Relaxed structures from a DFT study of Be on In's site at the P core of the Lomer edge dislocation in InP (F-43m)

They can include metastable forms and reference structures, such as a clean host or a free molecule. Learned potentials proposed many of the starting structures, and made any amorphous part.

The defect in the dipole's cell (BeIn279P280, charge +1), relaxed in r2SCAN:
560
Lattice="20.6708 -20.9767 -2.0937 20.6722 20.9767 2.0832 0 0 16.707" pbc="T T T"
In 13.084 -12.546 -0.087
In 20.694 -18.757 -0.006
P 22.855 -17.253 -0.006
P 18.719 -17.211 -0.005
In 21.25 -12.773 -0.009
In 25.393 -12.795 -0.009
In 17.193 -12.657 -0.012
P 23.339 -11.262 -0.008
P 27.55 -11.338 -0.008
P 15.181 -11.157 -0.023
P 19.267 -11.205 -0.008
P 11.022 -11.112 -0.002
In 8.943 -6.954 0.006
In 13.101 -6.954 0.005
In 17.191 -6.854 -0.002
In 21.205 -6.746 -0.005
In 25.362 -6.728 -0.007
In 29.585 -6.637 -0.008
In 33.803 -6.637 -0.008
P 11.022 -5.574 0.026
P 6.937 -5.448 0.013
P 15.106 -5.448 0.012
P 19.119 -5.239 -0.002
P 23.235 -5.224 -0.005
P 27.416 -5.164 -0.007
P 35.971 -5.164 -0.009
P 31.694 -5.049 -0.008
In 1.557 -0.766 0.003
In 5.703 -0.842 0.013
In 16.34 -0.842 0.01
In 20.487 -0.766 -0.002
In 24.697 -0.729 -0.006
In 38.69 -0.729 -0.009
In 28.986 -0.63 -0.007
In 34.402 -0.63 -0.009
In 9.656 -1.169 0.067
In 12.388 -1.169 0.066
P 31.694 4.612 1.824
In 29.965 2.855 2.039
In 33.422 2.855 2.039
In 29.632 8.431 1.997
P 20.23 -20.207 2.082
In 23.119 -15.775 2.082
In 18.995 -15.744 2.081
P 25.278 -14.303 2.082
P 21.106 -14.246 2.082
P 17.115 -14.082 2.082
In 19.289 -9.761 2.081
In 23.363 -9.758 2.081
In 27.548 -9.784 2.081
In 11.022 -9.722 2.079
In 15.198 -9.75 2.062
P 8.923 -8.346 2.092
P 13.121 -8.346 2.091
P 17.244 -8.283 2.077
P 21.307 -8.224 2.082
P 25.448 -8.249 2.081
P 29.62 -8.195 2.081
In 11.022 -4.138 2.097
In 7.052 -4.017 2.093
In 14.992 -4.017 2.092
In 18.907 -3.774 2.086
In 23.024 -3.738 2.083
In 27.272 -3.649 2.083
In 36.116 -3.649 2.081
In 31.694 -3.494 2.081
P 9.072 -2.587 2.095
P 12.971 -2.588 2.095
P 5.249 -2.281 2.092
P 16.795 -2.281 2.089
P 20.881 -2.224 2.084
P 25.048 -2.203 2.082
P 38.339 -2.203 2.079
P 29.369 -2.103 2.083
P 34.019 -2.103 2.081
In 8.504 2.034 2.101
In 13.541 2.034 2.099
In 4.205 2.193 2.091
In 17.84 2.193 2.087
In 22.022 2.219 2.082
In 26.124 2.258 2.079
In 37.263 2.259 2.075
P 11.022 3.224 2.088
P 6.457 3.623 2.088
P 15.587 3.623 2.086
P 19.861 3.724 2.084
P 23.996 3.765 2.083
P 27.81 4.086 2.072
P 35.577 4.086 2.071
In 8.943 8.031 2.088
In 13.102 8.031 2.087
In 17.323 8.181 2.082
In 21.466 8.204 2.08
In 25.523 8.32 2.074
P 11.023 9.62 2.086
P 15.166 9.639 2.084
P 19.377 9.715 2.082
P 23.449 9.772 2.079
P 27.535 9.819 2.062
In 25.525 14.122 2.084
In 17.354 14.249 2.084
In 21.511 14.231 2.083
P 23.597 15.738 2.085
P 19.481 15.752 2.084
In 31.694 5.771 4.037
P 30.578 1.436 4.132
P 32.81 1.437 4.132
P 29.607 7.124 4.149
P 33.781 7.124 4.147
In 27.518 11.227 4.148
In 20.699 -18.76 4.169
P 22.859 -17.252 4.17
P 18.728 -17.208 4.171
In 21.26 -12.771 4.17
In 25.397 -12.795 4.171
In 17.207 -12.656 4.17
In 13.12 -12.482 4.158
P 23.346 -11.258 4.171
P 27.553 -11.336 4.17
P 19.278 -11.202 4.172
P 11.022 -11.11 4.173
P 15.221 -11.122 4.168
In 8.946 -6.937 4.172
In 13.097 -6.936 4.171
In 17.181 -6.856 4.164
In 21.204 -6.746 4.17
In 25.362 -6.728 4.17
In 29.585 -6.637 4.169
In 33.802 -6.637 4.169
P 11.021 -5.555 4.173
P 6.936 -5.442 4.173
P 15.108 -5.442 4.172
P 19.116 -5.245 4.169
P 23.235 -5.225 4.17
P 27.417 -5.165 4.171
P 35.97 -5.165 4.169
P 31.694 -5.048 4.17
In 9.653 -1.218 4.176
In 12.391 -1.218 4.176
In 1.561 -0.767 4.177
In 5.715 -0.839 4.175
In 16.328 -0.838 4.173
In 20.483 -0.767 4.172
In 24.695 -0.728 4.169
In 38.692 -0.728 4.165
In 28.99 -0.604 4.157
In 34.398 -0.604 4.155
P 7.936 0.619 4.175
P 14.108 0.62 4.173
P 3.75 0.742 4.176
P 18.294 0.742 4.172
P 22.485 0.769 4.17
P 26.702 0.835 4.169
P 36.686 0.836 4.166
In 11.022 4.83 4.174
In 6.653 5.122 4.175
In 15.392 5.122 4.173
In 19.597 5.201 4.171
In 23.721 5.233 4.169
In 27.708 5.511 4.161
In 35.68 5.511 4.16
P 8.92 6.458 4.174
P 13.125 6.458 4.174
P 17.438 6.673 4.173
P 21.61 6.73 4.171
P 25.6 6.894 4.168
In 11.023 11.187 4.174
In 15.168 11.192 4.173
In 19.353 11.218 4.171
In 23.427 11.215 4.168
P 17.268 12.727 4.173
P 25.472 12.694 4.163
P 13.096 12.782 4.174
P 21.409 12.753 4.17
In 19.693 17.239 4.172
In 23.809 17.202 4.174
P 21.835 18.753 4.172
P 29.372 -2.087 6.249
P 34.015 -2.087 6.247
In 8.504 2.034 6.249
In 13.54 2.034 6.247
In 29.927 2.781 6.247
In 33.461 2.781 6.247
P 31.694 4.503 6.21
In 29.596 8.494 6.242
P 20.23 -20.207 6.259
In 23.121 -15.775 6.257
In 19.001 -15.743 6.259
P 25.283 -14.307 6.26
P 21.109 -14.244 6.26
P 17.119 -14.082 6.261
In 19.296 -9.759 6.261
In 23.367 -9.755 6.26
In 27.551 -9.783 6.258
In 11.022 -9.717 6.259
In 15.215 -9.726 6.258
P 8.92 -8.345 6.254
P 13.123 -8.345 6.253
P 17.26 -8.268 6.259
P 21.311 -8.221 6.26
P 25.452 -8.247 6.26
P 29.622 -8.193 6.259
In 11.021 -4.141 6.252
In 7.05 -4.02 6.255
In 14.994 -4.02 6.254
In 18.904 -3.782 6.257
In 23.024 -3.738 6.258
In 27.276 -3.641 6.254
In 36.112 -3.642 6.252
In 31.694 -3.487 6.255
P 9.072 -2.591 6.255
P 12.972 -2.591 6.254
P 5.248 -2.283 6.259
P 16.795 -2.282 6.256
P 20.878 -2.228 6.259
P 25.048 -2.202 6.258
P 38.339 -2.202 6.254
In 4.207 2.192 6.26
In 17.837 2.192 6.256
In 22.017 2.217 6.258
In 26.112 2.257 6.257
In 37.276 2.258 6.254
P 11.022 3.223 6.26
P 6.459 3.623 6.262
P 15.586 3.622 6.26
P 19.857 3.724 6.26
P 23.988 3.768 6.259
P 27.81 4.08 6.255
P 35.578 4.081 6.254
In 8.944 8.031 6.261
In 13.101 8.031 6.26
In 17.319 8.182 6.262
In 21.456 8.206 6.259
In 25.509 8.321 6.256
P 11.023 9.621 6.262
P 15.163 9.64 6.262
P 19.37 9.718 6.262
P 23.437 9.775 6.258
P 27.495 9.854 6.254
In 25.534 14.121 6.25
In 17.355 14.249 6.261
In 21.511 14.231 6.259
P 23.599 15.732 6.256
P 19.481 15.752 6.26
In 20.7 -18.76 8.346
P 22.861 -17.251 8.346
P 18.729 -17.208 8.348
In 21.259 -12.77 8.349
In 25.397 -12.794 8.347
P 23.346 -11.259 8.348
P 27.553 -11.337 8.347
P 11.022 -11.107 8.35
In 8.941 -6.957 8.344
In 13.103 -6.957 8.343
In 21.205 -6.746 8.349
In 25.366 -6.723 8.347
In 29.586 -6.633 8.346
In 33.801 -6.633 8.345
P 11.022 -5.579 8.323
P 6.937 -5.45 8.337
P 15.107 -5.45 8.336
P 19.115 -5.244 8.349
P 23.235 -5.224 8.347
P 27.42 -5.156 8.346
P 35.967 -5.156 8.345
P 31.694 -5.041 8.345
In 9.657 -1.169 8.28
In 12.388 -1.169 8.28
In 1.559 -0.768 8.348
In 5.704 -0.843 8.338
In 16.34 -0.843 8.335
In 20.486 -0.768 8.344
In 24.694 -0.729 8.346
In 38.693 -0.729 8.343
In 28.981 -0.625 8.346
In 34.407 -0.625 8.345
P 7.92 0.63 8.341
P 14.124 0.63 8.339
P 18.296 0.744 8.346
P 22.485 0.77 8.347
P 26.702 0.835 8.347
P 36.686 0.835 8.344
P 30.578 1.405 8.345
P 32.81 1.405 8.345
In 11.022 4.838 8.335
In 15.387 5.117 8.349
In 19.595 5.202 8.347
In 23.715 5.233 8.347
In 27.698 5.505 8.346
In 35.69 5.505 8.345
In 31.694 5.806 8.345
P 8.92 6.46 8.35
P 13.125 6.46 8.349
P 21.607 6.732 8.348
P 25.597 6.894 8.347
P 29.594 7.127 8.346
P 33.794 7.128 8.345
In 23.42 11.217 8.347
In 27.501 11.25 8.343
P 25.456 12.709 8.345
P 21.404 12.756 8.348
In 19.693 17.239 8.348
In 23.812 17.195 8.345
P 21.839 18.749 8.346
In 17.206 -12.655 8.351
In 13.119 -12.481 8.365
P 19.278 -11.201 8.35
P 15.22 -11.121 8.351
In 17.188 -6.863 8.356
P 3.749 0.744 8.35
In 6.658 5.117 8.351
P 17.433 6.669 8.351
In 11.023 11.188 8.35
In 15.166 11.193 8.35
In 19.35 11.221 8.35
P 17.264 12.729 8.351
P 13.095 12.784 8.351
P 9.115 -2.642 10.336
P 12.929 -2.643 10.336
P 20.225 -20.202 10.438
In 23.121 -15.775 10.436
In 18.996 -15.743 10.438
P 25.282 -14.307 10.435
P 21.107 -14.247 10.437
P 17.115 -14.081 10.439
In 19.289 -9.76 10.441
In 23.363 -9.757 10.436
In 27.549 -9.784 10.435
In 11.022 -9.726 10.448
P 8.921 -8.35 10.434
P 13.122 -8.349 10.433
P 17.242 -8.281 10.447
P 21.306 -8.222 10.437
P 25.449 -8.248 10.434
P 29.621 -8.193 10.433
In 11.022 -4.253 10.439
In 7.026 -4.05 10.422
In 15.019 -4.05 10.421
In 18.908 -3.779 10.434
In 23.024 -3.739 10.435
In 27.275 -3.641 10.438
In 36.112 -3.642 10.436
In 31.694 -3.487 10.436
P 5.258 -2.28 10.434
P 16.786 -2.28 10.431
P 20.878 -2.223 10.434
P 25.047 -2.201 10.436
P 38.34 -2.201 10.432
P 29.372 -2.086 10.444
P 34.016 -2.087 10.442
In 8.53 2.035 10.402
In 13.515 2.035 10.4
In 4.213 2.199 10.428
In 17.831 2.199 10.424
In 22.015 2.217 10.434
In 26.111 2.257 10.436
In 37.276 2.258 10.433
In 29.927 2.781 10.444
In 33.461 2.781 10.444
P 11.022 3.236 10.431
P 6.475 3.615 10.444
P 15.57 3.615 10.442
P 19.854 3.725 10.436
P 23.986 3.768 10.436
P 27.81 4.08 10.437
P 35.578 4.08 10.436
In 8.946 8.031 10.438
In 13.099 8.031 10.437
In 17.318 8.182 10.438
In 21.457 8.206 10.438
In 25.509 8.321 10.437
In 29.597 8.496 10.449
P 11.023 9.622 10.439
P 15.163 9.639 10.438
P 19.37 9.717 10.438
P 23.438 9.776 10.437
P 27.496 9.856 10.436
In 25.528 14.114 10.442
In 21.51 14.231 10.437
In 17.351 14.254 10.438
P 23.6 15.733 10.437
P 19.481 15.753 10.437
In 15.2 -9.754 10.46
P 31.694 4.503 10.481
In 20.695 -18.756 12.529
P 22.858 -17.251 12.525
P 18.72 -17.21 12.525
In 21.251 -12.774 12.527
In 25.393 -12.795 12.524
In 17.192 -12.657 12.534
P 23.34 -11.261 12.524
P 27.55 -11.338 12.523
P 15.181 -11.156 12.549
P 19.267 -11.206 12.527
P 11.022 -11.113 12.529
In 8.924 -6.974 12.529
In 13.12 -6.974 12.528
In 17.188 -6.849 12.526
In 21.204 -6.746 12.525
In 25.362 -6.728 12.523
In 29.585 -6.637 12.522
In 33.802 -6.637 12.521
P 11.022 -5.611 12.527
P 6.944 -5.435 12.528
P 15.099 -5.435 12.527
P 19.117 -5.237 12.525
P 23.234 -5.224 12.524
P 27.416 -5.165 12.522
P 35.971 -5.165 12.52
P 31.694 -5.048 12.521
In 9.09 -1.531 12.527
In 12.955 -1.53 12.527
In 1.543 -0.772 12.53
In 5.634 -0.839 12.529
In 16.41 -0.839 12.526
In 20.501 -0.772 12.526
In 24.698 -0.729 12.526
In 38.689 -0.729 12.522
In 28.991 -0.604 12.536
In 34.397 -0.604 12.534
P 7.947 0.655 12.528
P 14.097 0.655 12.527
P 3.724 0.771 12.53
P 18.32 0.771 12.526
P 22.49 0.775 12.526
P 26.703 0.836 12.525
P 36.685 0.837 12.521
In 11.022 4.837 12.528
In 6.66 5.122 12.528
In 15.385 5.121 12.526
In 19.595 5.201 12.525
In 23.72 5.233 12.526
In 27.708 5.511 12.531
In 35.68 5.512 12.529
P 8.922 6.46 12.528
P 13.123 6.46 12.527
P 17.433 6.669 12.526
P 21.609 6.729 12.525
P 25.601 6.895 12.525
P 29.607 7.125 12.543
P 33.78 7.125 12.541
In 11.023 11.188 12.527
In 15.167 11.193 12.527
In 19.353 11.219 12.527
In 23.427 11.216 12.528
In 27.516 11.222 12.545
P 17.267 12.728 12.525
P 25.474 12.696 12.533
P 13.095 12.783 12.526
P 21.41 12.754 12.526
In 19.692 17.238 12.525
In 23.808 17.197 12.521
P 21.839 18.753 12.522
In 13.085 -12.547 12.611
P 30.578 1.437 12.559
P 32.81 1.437 12.558
In 31.694 5.771 12.654
P 20.228 -20.207 14.614
In 23.101 -15.772 14.615
In 18.951 -15.74 14.614
P 21.077 -14.251 14.613
P 25.271 -14.309 14.61
P 17.053 -14.091 14.615
In 19.291 -9.759 14.613
In 23.363 -9.757 14.612
In 27.549 -9.784 14.611
In 11.022 -9.725 14.617
In 15.216 -9.734 14.618
P 8.92 -8.346 14.624
P 13.124 -8.346 14.623
P 17.255 -8.267 14.613
P 21.308 -8.222 14.613
P 25.449 -8.249 14.611
P 29.621 -8.194 14.611
In 11.022 -4.252 14.615
In 7.025 -4.05 14.634
In 15.018 -4.05 14.633
In 18.907 -3.78 14.617
In 23.023 -3.74 14.613
In 27.271 -3.649 14.61
In 36.116 -3.65 14.608
In 31.694 -3.495 14.61
P 5.258 -2.28 14.624
P 16.786 -2.28 14.621
P 20.877 -2.224 14.616
P 25.046 -2.204 14.613
P 38.341 -2.204 14.609
P 29.368 -2.103 14.609
P 34.019 -2.103 14.608
In 4.211 2.2 14.632
In 17.834 2.2 14.628
In 22.021 2.221 14.617
In 26.124 2.259 14.616
In 37.264 2.259 14.612
P 11.022 3.236 14.624
P 6.473 3.616 14.613
P 15.572 3.615 14.611
P 19.858 3.726 14.615
P 23.996 3.766 14.613
P 27.81 4.086 14.62
P 35.577 4.087 14.618
In 8.944 8.031 14.618
In 13.101 8.031 14.618
In 17.323 8.181 14.615
In 21.465 8.203 14.616
In 25.524 8.32 14.62
P 11.023 9.622 14.616
P 15.165 9.639 14.615
P 19.376 9.715 14.614
P 23.448 9.77 14.614
P 27.535 9.82 14.634
In 25.528 14.128 14.612
In 17.355 14.249 14.614
In 21.512 14.231 14.613
P 23.598 15.74 14.612
P 19.482 15.753 14.614
P 9.115 -2.642 14.719
P 12.929 -2.642 14.718
In 8.529 2.036 14.655
In 13.516 2.036 14.654
In 29.965 2.855 14.652
In 33.423 2.855 14.652
In 29.631 8.43 14.696
P 31.694 4.612 14.866
P 7.92 0.631 16.716
P 14.124 0.631 16.714
P 3.748 0.745 16.708
P 18.296 0.745 16.704
P 22.487 0.77 16.702
P 26.706 0.829 16.701
P 36.682 0.829 16.697
P 30.579 1.385 16.699
P 32.809 1.386 16.699
In 11.022 4.839 16.72
In 6.651 5.118 16.706
In 15.394 5.118 16.704
In 19.615 5.204 16.704
In 23.765 5.236 16.702
In 27.815 5.55 16.7
In 35.573 5.55 16.699
Be 31.694 5.78 16.699
P 8.916 6.46 16.706
P 13.128 6.459 16.705
P 17.445 6.667 16.701
P 21.638 6.725 16.702
P 25.663 6.886 16.701
P 29.881 6.948 16.7
P 33.507 6.948 16.699
In 11.023 11.187 16.705
In 15.168 11.192 16.703
In 19.353 11.219 16.702
In 23.425 11.217 16.7
In 27.5 11.243 16.703
P 17.267 12.727 16.702
P 25.461 12.71 16.699
P 13.096 12.782 16.704
P 21.408 12.755 16.701
In 19.693 17.237 16.703
In 23.808 17.197 16.704
P 21.839 18.753 16.704
